Crystal	Case	Method	Remark	Result
free-standing (001) slab of tetragonal (P42/nmc) HfO2 with 2 cation layers	top and bottom surfaces each with 2 H2O added per 25 Å², Miller indices of the 3.6 × 3.6 × 5.2 Å cell	r2SCAN+rVV10	not checked against measurements; it may have no barrier to the lower form; sensitive to the arrangement of H; only metastable; the k-mesh can miss a band edge	surface ionization potential on the side where the vacuum level lies higher 5.61 eV; IP (surface with the lower vacuum level) 5.12 eV; E_EA on the high-vacuum-level side of the film 1.19 eV; E_EA on the low-vacuum-level side of the slab 0.70 eV; computed band gap (counting any surface states) 4.42 eV
free-standing Hf0.5Zr0.5O2 slab (parent phase: non-polar orthorhombic Pbcn, orientation: (111), cation layers: 5)	indexed with a 4.9 × 5.7 × 5.2 Å unit cell, Hf and Zr alternating plane by plane, lateral cell vectors relaxed, areas per the as-cut cell, unpassivated faces	r2SCAN+rVV10	not checked against measurements; the film left that phase as it relaxed, and what it became depends on the search; the k-mesh can miss a band edge	IP (average of both sides) 7.17 eV; electron affinity χ (two-surface average) 2.59 eV; computed band gap (counting any surface states) 4.57 eV
free-standing ZrO2 slab (parent phase: non-polar orthorhombic Pbcn, orientation: (010), cation layers: 8)	clean slab, indexed to a 5.0 × 5.6 × 5.2 Å bulk cell	HSE06 on r2SCAN+rVV10 geometries	this method missed its lab check; the Pbcn crystal isn't quite a minimum; it may have no barrier to the lower form; only metastable; the k-mesh can miss a band edge	ionisation potential from the bulk valence band maximum averaged over the two faces 5.80 eV
freestanding (-111)-oriented monoclinic ZrO2 (P21/c) thin film with a thickness of 6 cation layers	bare, doped with 1 La for Zr and 1 F for O per 44 Å² cell, dopants in the middle layers	r2SCAN+rVV10	not checked against measurements; the k-mesh can miss a band edge	surface ionization potential on the side where the vacuum level lies higher 6.83 eV; IP (surface with the lower vacuum level) 6.45 eV; E_EA on the high-vacuum-level side of the film 3.28 eV; E_EA on the low-vacuum-level side of the slab 2.91 eV; computed band gap (counting any surface states) 3.55 eV
6-cation-layer rutile (P42/mnm) SnO2(100) slab in vacuum	(2×1) surface cell, 1 extra O in peroxide form per face per 30 Å²	r2SCAN+rVV10	the same calculation in HSE06 missed its lab check; the k-mesh can miss a band edge	ionisation potential from the bulk valence band maximum averaged over the two faces 9.14 eV
substrate-free Hf0.5Zr0.5O2 film with a thickness of 6 cation layers, cut parallel to the (111) plane of the polar Pca21 crystal	polar axis c, Hf and Zr in alternate planes, with 1 × (OH⁻ added on the positive face and H⁺ added on the negative face), doped with 2 La for Hf and 1 O vacancy per 45 Å² cell, dopants in the outermost cation layer at the polarization's negative face	r2SCAN+rVV10	not checked against measurements; sensitive to the arrangement of H; the k-mesh can miss a band edge	ionization energy at the positive polar face 6.57 eV; ionization energy of the negative polar surface 5.34 eV; depth of the conduction band minimum below the vacuum level of the positive polar face 2.48 eV; E_ea (negatively polarised face) 1.25 eV; computed band gap (counting any surface states) 4.09 eV
a free-standing (-111) film of 6 cation layers cut from monoclinic (P21/c) ZrO2	with 2 H2O taken up on each face, doped with 1 Sr for Zr and 1 O vacancy per 44 Å² cell, dopants in the second cation layer	one-shot HSE06 on r2SCAN+rVV10 orbitals and geometries	not checked against measurements; sensitive to the arrangement of H; the k-mesh can miss a band edge	ionisation energy at the face closer to the dopants 6.76 eV; ionization energy I of the face farther from the dopants 7.38 eV; dopant-side electron affinity 1.69 eV; surface electron affinity on the side of the slab furthest from the dopant atoms 2.30 eV; computed band gap (counting any surface states) 5.07 eV
6-cation-layer rutile (P42/mnm) TiO2(110) slab in vacuum	2×1 cell, bare, 2 Al_Ti + 1 V_O per 38 Å² cell, dopants in the second cation layer	one-shot HSE06 on r2SCAN+rVV10 orbitals and geometries	not checked against measurements; the k-mesh can miss a band edge	ionisation energy at the face closer to the dopants 8.70 eV; ionization energy I of the face farther from the dopants 8.18 eV
free-standing (101) slab of tetragonal (P42/nmc) Hf0.5Zr0.5O2 with 6 cation layers	orientation indexed in a 3.6 × 3.6 × 5.2 Å cell, Hf/Zr plane-by-plane ordering, bare, Sm_Hf (2) with V_O (1) per 45 Å² cell, dopants in the middle of the film	r2SCAN+rVV10	not checked against measurements; the doped film is only metastable; the k-mesh can miss a band edge; 4f levels left out	surface ionization potential on the side where the vacuum level lies higher 7.15 eV; IP (surface with the lower vacuum level) 6.64 eV; E_EA on the high-vacuum-level side of the film 3.14 eV; E_EA on the low-vacuum-level side of the slab 2.62 eV; computed band gap (counting any surface states) 4.01 eV
a free-standing (001) film of 6 cation layers cut from antipolar orthorhombic (Pbca) Hf0.5Zr0.5O2	indexed on a 10.0 × 5.2 × 5.1 Å cell, Hf and Zr in alternate planes, bare, doped with 2 Y for Hf and 1 O vacancy per 53 Å² cell, dopants in the outermost cation layer	one-shot HSE06 on r2SCAN+rVV10 orbitals and geometries	not checked against measurements; includes a lasting rearrangement of the host; the k-mesh can miss a band edge	ionisation energy at the face closer to the dopants 7.60 eV; ionization energy I of the face farther from the dopants 7.71 eV; dopant-side electron affinity 2.61 eV; surface electron affinity on the side of the slab furthest from the dopant atoms 2.71 eV; computed band gap (counting any surface states) 4.99 eV
6-cation-layer rutile (P42/mnm) TiO2(110) slab in vacuum	2×1 cell, bare, 1 Ba_Ti + 1 V_O per 38 Å² cell, dopants in the second cation layer	one-shot HSE06 on r2SCAN+rVV10 orbitals and geometries	not checked against measurements; the k-mesh can miss a band edge	ionisation energy at the face closer to the dopants 8.65 eV; ionization energy I of the face farther from the dopants 8.34 eV
a free-standing (110) film of 6 cation layers cut from rutile (P42/mnm) TiO2	2×1 cell, bare, doped with 1 Zn for Ti and 1 O vacancy per 38 Å² cell, dopants in the middle layers	one-shot HSE06 on r2SCAN+rVV10 orbitals and geometries	not checked against measurements; the k-mesh can miss a band edge	surface ionization potential on the side where the vacuum level lies higher 8.44 eV; IP (surface with the lower vacuum level) 8.14 eV